At the a learned potential, quasi-harmonic to first order, on a structure that the potential relaxed and DFT didn't level, Ba2CoTeO6 [Fm-3m] shows a thermal expansion coefficient along the c axis at room temperature from a machine-learned potential of 10.3 ×10⁻⁶ K⁻¹.
At the a learned potential, quasi-harmonic to first order, on a structure that the potential relaxed and DFT didn't level, Ti5Ga3H [P6_3/mcm, no. 193] shows a thermal expansion coefficient along the c axis at room temperature from a machine-learned potential of 15.7 ×10⁻⁶ K⁻¹.